Computed values

formula  theory  remark  result
amorphous C61H39 at 1.654 g/cm³  r2SCAN+rVV10  a learned potential made the glass; this method failed its lab check; its conductivities tend to be low  harmonic (Allen-Feldman) thermal conductivity at 600 K 1.30 W m⁻¹ K⁻¹
melt-quenched amorphous Hf0.64Mg0.19Nb0.1Al0.07O1.82  r2SCAN+rVV10  a learned potential made the glass; this method failed its lab check; its conductivities tend to be low  harmonic (Allen-Feldman) thermal conductivity at 100 K 0.404 W m⁻¹ K⁻¹; harmonic (Allen-Feldman) thermal conductivity at 150 K 0.574 W m⁻¹ K⁻¹; harmonic (Allen-Feldman) thermal conductivity at 200 K 0.705 W m⁻¹ K⁻¹; harmonic (Allen-Feldman) thermal conductivity at 250 K 0.801 W m⁻¹ K⁻¹; harmonic (Allen-Feldman) thermal conductivity at 400 K 0.956 W m⁻¹ K⁻¹; harmonic (Allen-Feldman) thermal conductivity at 500 K 1.00 W m⁻¹ K⁻¹